Simulation summary

According to r2SCAN+rVV10, Pt substituting for Ta in L12 TaCo3 (Pm-3m) (1 in 8) has a ΔE_sub of 0.72 eV.
According to HSE12s, a neutral W vacancy (next to 3 Nb and 5 W) in NbW2 (P-3m1) (36-atom cell) has an electronic density of states near the Fermi level (within about 0.4 eV) of 0.511 states/eV per atom.
At the HSE03 level, Hf₁₄Ir₁₉Pd₂Sc₁₄ (P-1, no. 2) (intermediate pair configuration) shows an electronic density of states near the Fermi level (within about 0.4 eV) of 0.268 states/eV per atom.
According to HSE06, a neutral Ba vacancy defect in BaHLiO (P4/nmm, no. 129) (32 atoms/cell) (remark: doubtful: the moment doesn't fit the electron count, so bands are partly filled on this k-mesh) has a calculated max. energy gap near EF of 3.618 eV, a calculated energy gap between occupied and unoccupied states of 0.000 eV, a M_tot per cell of 1.5 μB and a largest atomic spin magnetic moment of 0.288 μB.
At the HSEsol level, the (11-20) surface of LaRbSe₂ (R-3m, no. 166) (13.2-Å-thick slab) shows a calculated direct band gap of 2.783 eV.
At the PBEsol+DMFT level, a sheet of NiPd₃Se₈ (C2/m, no. 12) (1 layer thick) shows a largest lasting magnetic moment of any d shell in the paramagnetic regime of 0.014 μB and a highest instantaneous on-site magnetic moment of the d electrons of 1.102 μB.
According to HISS, a neutral Mo-on-Nb antisite (site 2 of 2) in ZrNb2MoS8 (P3m1) (36-atom cell) has a largest atomic spin magnetic moment of 0.652 μB.
According to PET-OMAD-S (machine-learned potential), the (110) surface of V2MoPd (P4/mmm) (4.3 Å film) has a γ_surf of 2.16 J/m².